| Formula | Symmetry | Case | Theory | Remark | Result |
|---|---|---|---|---|---|
| ordered TaSnS3.5Se0.5 | P3m1, trigonal | - | r2SCAN+D3(BJ) | - | electronic density of states near the Fermi level (within about 0.4 eV) 0.289 states/eV per atom |
| La2NSeF | C2/m | - | LDA | doubtful: it includes the strain energy of another functional's geometry | ΔHf -2.6 eV atom⁻¹ |
| Cu6Pt | R-3m, rhombohedral | neutral Pt antisite on the Cu site (PtCu) (site 2 of 3), 28-atom simulation cell | r2SCAN+SOC | - | electronic density of states near the Fermi level (within about 0.4 eV) 0.311 states/eV per atom |
| CoSn | - | (10-10) film, about 10 Å thick, with Si for the outermost Sn | PBEsol+SOC | - | electronic density of states near the Fermi level (within about 0.2 eV) 0.929 states/eV per atom; highest spin magnetic moment among all atomic sites 0.415 μ_B; magnitude of the largest atomic orbital magnetic moment 0.043 μ_B |
| V5Mn6Ga | C2/m | Sn substituting for V (site 2 of 3), 1 in 10 | r²SCAN | doubtful | substitutional energy 0.2 eV |
| Ta4BaO6 | P4/mmm, tetragonal | Zr at the Ba position (ZrBa), 1 out of 4 | HSE06 | doubtful: it includes the strain energy of another functional's geometry | substitutional energy 4.4 eV |
| ordered MoSe0.5Te1.5 | P2/m, monoclinic | isolated sheet, 1-layer | rVV10 | - | cleavage energy 0.5 J/m2 |
| VHf2S4Te2 | C2/m, monoclinic | - | r2SCAN+D3(BJ) | - | volume per atom 25 Å^3/atom |
| Sn2VTiSe8 | P1, triclinic | - | HSE06+D3(BJ) | - | electronic density of states near the Fermi level (within about 0.4 eV) 0.313 states/eV per atom; spin polarization near EF 28.85 %; highest spin magnetic moment among all atomic sites 1.701 μ_B |
| thenardite-type cadmium orthosilicate(001) | - | slab thickness = 8.9 Å | HSE06 | - | calculated band gap 2.8 eV |
| Zn3Cd5S8 | Pm | - | Stillinger-Weber (force field) | - | B0 68 GPa |
| Bi2PdY(100) | P4/nmm, tetragonal | slab thickness = 6.9 Å | vdW-DF3-opt2 | - | vacuum work function 4.3 eV |
| WMoRu3Co3 | P-6m2 | Rh substituting for Ru, 1 in 9 | WC | - | electronic density of states near the Fermi level (within about 0.4 eV) 0.912 states/eV per atom |
| ordered SnS0.5SeTe0.5 | Imm2, orthorhombic | - | PBEsol | - | Debye characteristic temperature from elastic data 197.1 K |
| ordered Cd0.125Zn0.875Te | Cm, monoclinic | Al at the Zn position (AlZn) (site 6 of 7), 1 out of 21 | PET-MAD-S 1.6 (machine-learned potential) | - | substitutional energy 0.3 eV |
| In3Mg8 | C2/m, monoclinic | - | mBEEF | doubtful: it includes the strain energy of another functional's geometry | ΔHf -0.1 eV atom⁻¹ |